Q: What does r2SCAN give for rhombohedral LaAgO3 (space group R-3c)?
A: The mass per unit volume is 7.265 g/cm^3, the mean NN distance is 2.165 Å, the lattice parameter a is 5.878 Å, the c is 13.51 Å and the average of the 6 shortest interatomic distances from the Ag site is 2.111 Å.

Q: What does r2SCAN+D3(BJ) give for rock salt indium(II) selenide (space group Fm-3m)?
A: The mass per unit volume is 6.514 g/cm^3, the mean NN distance is 2.912 Å, the lattice parameter a is 5.825 Å and the shortest interatomic distance involving In is 2.912 Å.
In the lab, InSe (rhombohedral, R3m) shows a density of 5.59 g/cm³.

Task: estimate the r2SCAN result for cubic CuGaSn (space group F-43m).
Answer: mass per unit volume 7.376 g/cm^3, mean NN distance 2.641 Å, lattice parameter a 6.099 Å and average of the 8 shortest interatomic distances from the Cu site 2.641 Å

Task: estimate the PBEsol result for triclinic InSb2Te (space group P-1).
Answer: mass per unit volume 6.896 g/cm^3, mean NN distance 2.940 Å, lattice parameter a 4.323 Å, c 8.855 Å and average of the 3 shortest interatomic distances from the Te site 2.969 Å